Calculated properties

| formula | symmetry | system | theory | remark | result |
|---|---|---|---|---|---|
| In3Sc4N7 | Imm2, no. 44 | Sn replacing In (site 3 of 3), substituted fraction x = 1/6 | HSE | - | calculated maximum gap around the Fermi energy 2.193 eV; calculated energy separation between the highest filled and lowest empty states 0.000 eV |
| Al4SrO7 | C2/c, no. 15 | Cu replacing Al (site 2 of 2), substituted fraction x = 1/16 | LDA+U | - | total magnetization of the cell 2 μB; largest atomic spin magnetic moment 0.899 μB |
| scheelite-type BiLiF4 | - | (101)-oriented surface, 14.3 Å thin film | SevenNet-0 (machine-learned potential) | - | γ_surf 0.55 J/m² |
| Cd2STe | Pmn2_1, no. 31 | (100)-oriented surface, 6.5 Å thin film | Stillinger-Weber (force field) | - | γ_surf 0.70 J/m² |
| Ta3S5 | P1, no. 1 | As replacing S (site 7 of 10), substituted fraction x = 1/20 | r²SCAN | - | substitutional energy 2.21 eV |
| RbCrI3 | C2/m | (100) surface, 6.8 Å film | GGA-PBEsol | - | net spin moment 0.80 μB per atom |
| Y4ZnGa3 | Imm2 | (010) surface, 6.4 Å film | HSE | - | vacuum work function 3.34 eV |
| Pt3CoFe2 | - | (010) thin film, thickness ≈ 11 Å, indexed as {110} in the underlying tetragonal cell | r²SCAN | - | net spin moment 1.63 μB per atom |
| AuRu2Y3 | P4/mmm, no. 123 | (110)-oriented surface, 12.0 Å thin film | r²SCAN+D3(BJ)+SOC | doubtful | N(E) within ~0.2 eV of E_F 0.596 states/eV per atom |
| Y4P4TeSe3 | Cm, no. 8 | - | PET-MAD-S 1.6 (machine-learned potential) | - | G_VRH 43.34 GPa; isotropic Young's modulus in the Voigt–Reuss–Hill (VRH) scheme 108.8 GPa; maximum zone-centre vibrational frequency of the computational cell 356.9 cm⁻¹; mixing energy relative to YPSe and YPTe in the P21/m structure 19.32 meV per atom; ν_VRH 0.256; longitudinal sound velocity v_l (polycrystalline) 5.018 km/s |
| Ga2Nb5Sb | I4/mcm, no. 140 | neutral Nb self-interstitial, 32-atom cell, chemical potentials of the pure elements | GGA-PBEsol | - | ΔE_f 4.75 eV |
| GaRu3Ti2 | P-3m1, no. 164 | (10-10)-oriented surface, 7.4 Å thin film | GGA-PBEsol | - | N(E) within ~0.2 eV of E_F 0.610 states/eV per atom |